A surface Ni atom (bonded to 6 Al and 4 Ni, and to Si of the adsorbate; 0.2 Å below the adsorbate-free surface's top heavy atom) beside reacted SiI4 (split into Si (on Al and Ni) and 4 × I (on Al and Ni)) on clean NiAl(110) (coverage 1.08 per nm²) was studied in r2SCAN+rVV10 (remark: other products may be lower), where its minimum Ni–Al bond length equals 2.42 angstrom, its maximum bond distance r_max(Ni–Al) equals 2.49 angstrom, its shortest Ni-Ni bond distance equals 2.80 angstrom, its longest Ni–Ni bond length equals 2.84 angstrom and its Ni–Si bond length to the adsorbate equals 2.20 angstrom.